Task: estimate the DFT-PBEsol result for hexagonal tantalum niobium phosphide (TaNbP2) (#187) (at 3 GPa).
Answer: electronic DOS g(EF) 0.618 states/eV per atom and average band velocity magnitude at EF 3.442 10⁵ m/s

Task: estimate the DFT-PBEsol result for orthorhombic Al4P2NSb (#25).
Answer: DOS within ~0.2 eV of EF 0.115 states/eV per atom

Task: estimate the DFT-PBE result for tetragonal Ba4Hf2ZrTiO12 (#107) (remark: doubtful).
Answer: reciprocal of the direction-averaged inverse hole effective mass 1.260 m0

Task: estimate the DFT-PBE result for trigonal SnSiGe2 (#156) (ε_[11-20] = +2.4%, uniaxial) (remark: without LO-TO splitting).
Answer: highest-frequency Γ mode without LO–TO splitting 358 cm⁻¹

Task: estimate the MACE-MPA-0 (machine-learned potential) result for trigonal hafnium tantalum molybdenum carbide (HfTaMoC3) (#164) (P-3m1 atomic arrangement with 33% mixed pairs).
Answer: Voigt–Reuss–Hill shear modulus 192.4 GPa, Young's modulus (Voigt–Reuss–Hill average) 483.4 GPa, frequency of the highest optical mode at Γ in the computed cell 677.1 cm⁻¹, ΔE vs. P3m1 order 4.751 meV/atom, Voigt-Reuss-Hill Poisson ratio ν_VRH 0.256 and longitudinal sound velocity vl (polycrystalline) 6.982 km/s

Q: What does HSE06@PBE give for a sheet of SnPbSSe (in-plane εxx = εyy = +0.75%) (remark: doubtful)?
A: The electron affinity (EA) is 2.63 eV.

Q: What does DFT-HSE06 give for tetragonal yttrium scandium indium nitride (Y2ScInN4) (#119) ((001) biaxial strain, ε = +4.5%)?
A: The calculated band gap Eg is 1.71 eV.

Task: estimate the DFT-HSE06 result for a sheet of zirconium sulfide (ZrS2) (in the unit cell of SnS2).
Answer: calculated smallest valence-to-conduction band gap at the same k-point 2.629 eV